At the r2SCAN meta-GGA level, the cubic Gd2 Hf2 O7 (110) surface [No. 227] shows a surface energy of 1.5 J/m².
At the r2SCAN+rVV10 level, rhombohedral Ga1 Sb1 Te1 Zn1 [No. 160] shows a magnetic moment of 0.0 μB per atom.
At the r2SCAN+U level, cubic Cu3 O12 Sn2 Ta2 [No. 201] (remark: the magnetic order is undecided) shows a magnetic moment of 0.0 μB per atom.
At the HSE06 hybrid DFT level, tetragonal Ge1 Hf1 O6 Sr2 [No. 87] shows a magnetic moment of 0.0 μB per atom.
At the r2SCAN meta-GGA level, hexagonal B1 Pt2 [No. 194] shows a magnetic moment of 0.0 μB per atom.
According to HSE06 hybrid DFT, rhombohedral Ir1 La3 O6 [No. 148] has a magnetic moment of 0.0 μB per atom.
According to HSEsol, rhombohedral S1 Sn14 Te13 [No. 146] has a magnetic moment of 0.0 μB per atom.
According to r2SCAN meta-GGA, hexagonal K1 Pt4 [No. 194] has a formation energy of 0.0 eV per atom.
At the r2SCAN+rVV10 level, triclinic Al7 Li3 Mg2 Sb4 Te8 [No. 1] shows a density of 4.07 g/cm³, an energy above competing phases of 25 meV/atom and a cohesive energy of 3.39 eV/atom.
At the DFT (PBEsol) level, monoclinic Na4 Nb1 O6 Y1 [No. 5] shows a bulk modulus of 81 GPa.
According to RPBE, the (0001) surface of In2Al2C [R-3m] has an adsorption energy of O by RPBE of 0.47 eV.
According to r2SCAN meta-GGA, monoclinic B1 Ga1 O3 [No. 15] has a formation energy of -2.2 eV per atom.
At the r2SCAN meta-GGA level, the trigonal Hf7 O1 Sn1 (0001) surface [No. 156] shows a surface energy of 1.4 J/m².
According to r2SCAN meta-GGA, CsTi2W8Si20N40 [Pm] has a volume of 13 Å³ per atom.
At the r2SCAN meta-GGA level, the monoclinic Al5 Re3 Sm4 (010) surface [No. 5] shows a surface energy of 1.7 J/m².
At the r2SCAN meta-GGA level, cubic Ag3 Ge5 P6 [No. 217] shows an electronic permittivity by r2SCAN of 15.72.
According to r2SCAN+rVV10, LiZn6IO4F12 [Pmmm] has a volume of 11 Å³ per atom.
According to a hydrogen-like model (on r2SCAN+rVV10's band mass), a vacancy on the S sublattice in rhombohedral Bi2 Ge1 S4 [No. 166] (remark: a hydrogen-like estimate) has a distance of the anion vacancy's deepest level from a band edge, by HSE06 of 0.00 eV and a defect's donor level by HSE06, below the conduction-band bottom of 0.00 eV.
At the r2SCAN meta-GGA level, the tetragonal Bi2 Na1 Ti2 W4 (001) surface [No. 139] shows a surface energy of 0.3 J/m².
At the HSE06 hybrid DFT level, orthorhombic Cs2 Pd1 S1 [No. 63] shows a calculated least direct gap of 1.51 eV, a calculated band gap with spin-orbit coupling of 1.40 eV, a density of 5.26 g/cm³ and an energy above competing phases of 8 meV/atom.
According to r2SCAN meta-GGA, triclinic Ir5 Si4 [No. 2] has a volume of 15 Å³ per atom.
At the r2SCAN meta-GGA level, the gamma′-Ni$_3$Al (111) surface [No. 221] shows a work function of 4.8 eV.
According to r2SCAN+rVV10, tetragonal Ca1 O6 Pb1 Te1 [No. 102] has a volume of 13 Å³ per atom.
At the r2SCAN meta-GGA level, the (11-21) surface of In6W2TeO18 [P321] shows a surface energy of 1.1 J/m².